Crystal, Case, Method, Remark, Result
interstitial H near the interface of pseudomorphic Ge on Si(001), "6.8 Å into the Si from interface 1, bonded to 2 Si at charge +1, bonded to 1 Si at charge -1", HISS, one site in one model; the same calculation in HSE06 missed its lab check, "Hubbard U of the defect level, U_eff, with q = 0 as the middle charge state -0.28 eV"
interstitial H near the interface of amorphous HfO2 on monolayer WS2, "0.4 Å into the monolayer WS2 from interface 2, bonded to 1 O at charge +1, bonded to 1 Hf at charge -1", r²SCAN+rVV10, one site in one model; the same calculation in HSE06 missed its lab check, "Hubbard U of the defect level, U_eff, with q = 0 as the middle charge state -2.69 eV"
interstitial O near the interface of amorphous Al2O3 on amorphous InGa3Zn2O8, "5.4 Å into the amorphous Al2O3 from interface 1, bonded to 1 Al + 1 O at charge 0, bonded to 3 Al at charge -2", r²SCAN, one site in one model; the same calculation in HSE06 missed its lab check, "Hubbard U of the defect level, U_eff, with q = -1 as the middle charge state -1.02 eV"
interstitial H in the near-interface region of the SiO2/GaN(1-100) system, "within amorphous SiO2, 3.3 Å off interface 1, attached to 1 O in charge state q = +1, to 1 Si in charge state q = -1", TASK, one site in one model; its depth differs with its charge; the same calculation in HSE06 missed its lab check, "Hubbard U of the defect level, U_eff, with q = 0 as the middle charge state -3.45 eV"
Ga on Hf's site near the interface of amorphous HfO2 on amorphous InGaZnO4, "5.9 Å into the amorphous HfO2 from interface 2, at a site bonded to 7 O", r²SCAN, one site in one model; involves a charge at which the stack's own anions bond to each other; the same calculation in HSE06 missed its lab check, "Hubbard U of the defect level, U_eff, with q = 0 as the middle charge state -0.56 eV"
"O interstitial at the a-SiO2/a-InGaZnO4 interface, structural model 2", "0.4 Å deep in the amorphous SiO2 measured from interface #2, number of bonds: 2 to O for charge +2 e, 1 to Si and 2 to Zn for charge -2 e", HSE, one site in one model; this method missed its lab check, "Hubbard U of the defect level, U_eff, with q = +1 as the middle charge state 0.03 eV"
a Ga vacancy near the interface of pseudomorphic Al0.25Ga0.75N on GaN(0001), "1.0 Å into the Al0.25Ga0.75N from interface 2, the N face, (000-1), of GaN against Al0.25Ga0.75N, at a site bonded to 4 N", TASK, one site in one model; a broken-symmetry spin state; the same calculation in HSE06 missed its lab check, "Hubbard U of the defect level, U_eff, with q = 0 as the middle charge state 0.86 eV"
interstitial O near the interface of amorphous HfO2 on amorphous Al2O3, "3.2 Å into the amorphous HfO2 from interface 2, bonded to 1 Al + 1 Hf + 1 O at charge +2, bonded to 1 Al + 2 Hf at charge -2", HISS, one site in one model; includes a wider rearrangement of the stack; not converged with the cell's size; its depth differs with its charge; the same calculation in HSE06 missed its lab check, "Hubbard U of the defect level, U_eff, with q = +1 as the middle charge state 0.74 eV"
H interstitial close to the Si(111)/Si3N4 interface, "within amorphous Si3N4, 0.6 Å off interface 1, attached to 1 N in charge state q = +1, to 1 Si in charge state q = -1", HISS, one site in one model; its rebonding leaves an atom further out short of a bond; its depth differs with its charge; the same calculation in HSE06 missed its lab check, "Hubbard U of the defect level, U_eff, with q = 0 as the middle charge state -3.40 eV"
interstitial C near the interface of SiO2 on the polar faces of 4H-SiC (model 3), "0.9 Å into the amorphous SiO2 from interface 1, the Si face, (0001), of 4H-SiC against SiO2, bonded to 1 C + 1 H at charge +2, bonded to 1 C + 1 H + 1 Si at charge -2", r²SCAN, one site in one model; the defect moves or rebonds away from this site; the same calculation in HSE06 missed its lab check, "Hubbard U of the defect level, U_eff, with q = +1 as the middle charge state 0.58 eV; Hubbard U of the defect level, U_eff, with q = 0 as the middle charge state 2.36 eV; Hubbard U of the defect level, U_eff, with q = -1 as the middle charge state 0.38 eV"
S_O near the amorphous HfO2/MoS2 monolayer heterointerface, "3-coordinated site (all Hf) in amorphous HfO2, 1.4 Å away from interface 2", HSE06+D3(BJ), one site in one model; a nearby site is lower; a lower state of another sort isn't counted; includes a wider rearrangement of the stack; not converged with the cell's size; an unsure charge correction; its depth differs with its charge; this method missed its lab check, "Hubbard U of the defect level, U_eff, with q = +4 as the middle charge state 1.20 eV"
Ga vacancy in the interface region of an Al2O3 overlayer on Ga-terminated GaAs(001), "9.0 Å into the GaAs from interface 2, the lower cation-terminated (001) face of GaAs against Al2O3, at a site bonded to 4 As", HSE, one site in one model; this method missed its lab check, "Hubbard U of the defect level, U_eff, with q = -2 as the middle charge state 0.35 eV"
oxygen vacancy near the a-La2O3/a-HfO2 interface, "3-coordinated site (all Hf) in amorphous HfO2, 4.3 Å away from interface 1", TASK, one site in one model; a nearby site is lower; a lower state of another sort isn't counted; includes a wider rearrangement of the stack; a lower structure may be missing; the same calculation in HSE06 missed its lab check, "Hubbard U of the defect level, U_eff, with q = +1 as the middle charge state 1.19 eV"
interstitial O near the a-HfO2/a-InGa3Zn2O8 interface, "2.5 Å into amorphous HfO2 from interface 1, bonded to 2 Hf + 1 O at charge +2 and to 3 Hf + 1 Zn at charge -2", TASK, one site in one model; the defect moves or rebonds away from this site; its depth differs with its charge; the same calculation in HSE06 missed its lab check, "Hubbard U of the defect level, U_eff, with q = +1 as the middle charge state -0.33 eV"
interstitial H near the interface of SiO2 on Si(111), "5.2 Å into the amorphous SiO2 from interface 1, bonded to 1 H at charge +1, bonded to 1 H at charge -1", HISS, one site in one model; its rebonding leaves an atom further out short of a bond; the defect moves or rebonds away from this site; the same calculation in HSE06 missed its lab check, "Hubbard U of the defect level, U_eff, with q = 0 as the middle charge state 0.90 eV"
near-interfacial N_i defect in a SiO2/Si3N4 stack, "on the a-SiO2 side, 1.7 Å from interface 1, bonds to Si: 3 at charge +1, 2 at charge -3", r²SCAN, one site in one model; a lower electronic state wasn't relaxed; includes a wider rearrangement of the stack; the defect moves or rebonds away from this site; not converged with the cell's size; its depth differs with its charge; the same calculation in HSE06 missed its lab check, "Hubbard U of the defect level, U_eff, with q = 0 as the middle charge state 0.72 eV"
"V_Ga close to the coherent Al0.5Ga0.5N/GaN(0001) heterointerface, Al0.5Ga0.5N strained to GaN", "in GaN, 6.2 Å from interface 1 (GaN (0001), Ga face, against Al0.5Ga0.5N), 4 N neighbours", TASK, one site in one model; the defect moves or rebonds away from this site; the same calculation in HSE06 missed its lab check, "Hubbard U of the defect level, U_eff, with q = +3 as the middle charge state 0.84 eV"
missing Si atom close to the HfSiO4/Si(001) heterointerface, "in Si, d = 8.6 Å from interface 1 (top Si(001) face/HfSiO4), site CN = 4 (Si)", HSE, one site in one model; a nearby site is lower; a lower state of another sort isn't counted; this method missed its lab check, "Hubbard U of the defect level, U_eff, with q = +1 as the middle charge state 0.34 eV"
an As vacancy near the interface of HfO2 on GaAs(110), "0.9 Å into the GaAs from interface 1, the upper (110) face of GaAs against HfO2, at a site bonded to 3 Ga + 1 Hf", HSE, one site in one model; includes a wider rearrangement of the stack; the defect moves or rebonds away from this site; not converged with the cell's size; this method missed its lab check, "Hubbard U of the defect level, U_eff, with q = -1 as the middle charge state 0.62 eV; Hubbard U of the defect level, U_eff, with q = -2 as the middle charge state -0.17 eV"
an In vacancy near the interface of HfO2 on In-terminated InAs(001), "1.0 Å into the InAs from interface 2, the lower cation-terminated (001) face of InAs against HfO2, at a site bonded to 2 As + 2 O", TASK, one site in one model; the defect moves or rebonds away from this site; includes a wider rearrangement of the stack; the same calculation in HSE06 missed its lab check, "Hubbard U of the defect level, U_eff, with q = -1 as the middle charge state 0.62 eV; Hubbard U of the defect level, U_eff, with q = -2 as the middle charge state -0.71 eV"
interstitial O near the a-Al2O3/a-In3GaZn2O8 interface, "6.2 Å into amorphous In3GaZn2O8 from interface 2, bonded to 1 In + 2 O at charge +2 and to 2 In + 1 Zn at charge -2", r²SCAN, one site in one model; the defect moves or rebonds away from this site; not converged with the cell's size; its depth differs with its charge; the same calculation in HSE06 missed its lab check, "Hubbard U of the defect level, U_eff, with q = -1 as the middle charge state -0.14 eV"
Si substituting for Hf near the interface of orthorhombic-phase Hf0.5Zr0.5O2(100) on amorphous SiO2, "6-coordinated site (all O) in amorphous SiO2, 0.1 Å away from interface 1", TASK, one site in one model; includes a wider rearrangement of the stack; not converged with the cell's size; the same calculation in HSE06 missed its lab check, "Hubbard U of the defect level, U_eff, with q = -1 as the middle charge state -1.37 eV"
missing Ge atom close to the HfO2/Ge(001) heterointerface, "0.5 Å into the Ge from interface 1, the upper (001) face of Ge against HfO2, at a site bonded to 2 Ge + 2 O", HSE, one site in one model; includes a wider rearrangement of the stack; not converged with the cell's size; this method missed its lab check, "Hubbard U of the defect level, U_eff, with q = -1 as the middle charge state 0.95 eV; Hubbard U of the defect level, U_eff, with q = -2 as the middle charge state -0.59 eV; Hubbard U of the defect level, U_eff, with q = -3 as the middle charge state 0.18 eV"
O interstitial in 5:1:6 (In:Ga:Zn) amorphous In-Ga-Zn oxide, "site that relaxes to a peroxide ion in charge state 0, with one O bonded to two Zn at 1.97 and 1.99 Å and the second O to two In at 2.15 and 2.24 Å", HSE, "a learned potential made the glass; not checked against measurements, and a related check on crystals missed; a single hole may be bound too weakly; one site in one model; includes a lasting rearrangement of the glass; a lower form of another sort isn't counted", effective Hubbard correlation energy U of the defect -1.44 eV
near-interface H interstitial in the o-Hf0.5Zr0.5O2(100)/a-Al2O3 stack, "6.5 Å on the Hf0.5Zr0.5O2 (orthorhombic) side of interface 1, bonded to 1 oxygen at charge +1 but to 1 hafnium and 1 zirconium at charge -1", HSE, "one site in one model; the H stays a proton, with its electrons on the stack's own atoms; its depth differs with its charge; this method missed its lab check", "Hubbard U of the defect level, U_eff, with q = 0 as the middle charge state -2.66 eV"
oxygen vacancy near the GeO2/Ge(110) interface, "2-coordinated site (all Ge) in amorphous GeO2, 4.4 Å away from interface 1", HISS, one site in one model; the same calculation in HSE06 missed its lab check, "Hubbard U of the defect level, U_eff, with q = +1 as the middle charge state -1.20 eV"
O vacancy near the interface of monoclinic ZrO2(001) on amorphous SiO2, "2-coordinated site (all Si) in amorphous SiO2, 4.6 Å away from interface 2", r²SCAN, one site in one model; not converged with the cell's size; the same calculation in HSE06 missed its lab check, "Hubbard U of the defect level, U_eff, with q = +1 as the middle charge state -1.71 eV"
V_Si defect in the near-interface region of SiO2-on-Si0.5Ge0.5(001) with Si0.5Ge0.5 pseudomorphically strained to Si, "d_int = 4.9 Å in Si0.5Ge0.5 (interface #1), 1NN shell: 2 Ge, 2 Si", HSE, one site in one model; a nearby site is lower; a lower state of another sort isn't counted; a broken-symmetry spin state; this method missed its lab check, "Hubbard U of the defect level, U_eff, with q = 0 as the middle charge state 0.43 eV; Hubbard U of the defect level, U_eff, with q = -1 as the middle charge state 0.39 eV"
vacancy on a Se site near the interface of amorphous Al2O3 on monolayer WSe2, "distance 1.6 Å from interface 1 into the WSe2 monolayer, site bonded to 3 W atoms", HISS, one site in one model; includes a wider rearrangement of the stack; the same calculation in HSE06 missed its lab check, "Hubbard U of the defect level, U_eff, with q = -1 as the middle charge state 0.77 eV"
interstitial Cu near the interface of amorphous Al2O3 on amorphous InGaZn4O7, "1.8 Å into the amorphous Al2O3 from interface 1, bonded to 4 O at charge +3, bonded to 4 O at charge +1", HSE, one site in one model; not converged with the cell's size; this method missed its lab check, "Hubbard U of the defect level, U_eff, with q = +2 as the middle charge state 1.97 eV"
O interstitial in amorphous InGaZnO4 (cooling rate 3 K/ps), "at a site where it rests at charge 0 as a peroxide ion, with O bonded to In at 2.19 Å, In at 2.22 Å, Zn at 2.26 Å, and O bonded to Ga at 2.10 Å, Zn at 2.11 Å", HSE06 (relaxed in HSE06), "a learned potential made the glass; not checked against measurements, and a related check on crystals missed; one site in one model", effective Hubbard correlation energy U of the defect -0.35 eV
O monovacancy close to the am-Al2O3/beta-Ga2O3(-201) heterointerface, "3-coordinated site (all Al) in amorphous Al2O3, 5.0 Å away from interface 1", HSE, one site in one model; a lower structure may be missing; this method missed its lab check, "Hubbard U of the defect level, U_eff, with q = +1 as the middle charge state -0.93 eV"